MACE-MPA-0 (machine-learned potential) predicts that Pt6Fe2MnMg3 (Cmmm) (remark: not the ground state) has a bulk elastic modulus of 151 GPa.
MACE-MPA-0 (machine-learned potential) predicts that Co2LaBGe (I4mm) has a bulk elastic modulus of 100 GPa.
DFT-PBEsol predicts that Sn2Ca4Te3Se3 (C2/m) (remark: doubtful: it relaxed to a cell whose proportions differ from the given one's by over 8%) has a bulk elastic modulus of 46 GPa.
DFT-PBEsol gives Ti2HfCN2 (I4/mmm) a bulk elastic modulus of 276 GPa.